Calculated properties

When the Al-for-Si substitution at the NiSi2(111)/3C-SiC(111) coincidence-lattice interface with Si/Si terminations (one impurity atom per 1.13 nm², near-coincidence match of 9:13 surface cells, in-plane rotation 13.9°, misfit accommodated by straining SiC 2.9% and 2.9%) is calculated with DFT-PBEsol (remark: the same calculation in r2SCAN missed its lab check; an idealized interface, with no sites tried inside the SiC; the conductor would break within itself first), the Rice-Wang change in the work of separation per solute atom (negative if embrittling) (solute on the NiSi2 fracture surface) is -0.10 eV.
When the reaction Ru(dmbd)(CO)3* → Ru(dmbd)(CO)2* + CO* on Al-terminated RuAl(100) precovered with 1.9 CH3CH(CH2)CH3 per nm² (1.61 nm² cell, dmbd: 2,3-dimethylbutadiene) is calculated with RPBE//rev-vdW-DF2 (remark: the saddle has no imaginary mode on a rigid slab; the reactant is unbound in this method, so this means little), the activation barrier from the adsorbed reactant is 0.74 eV.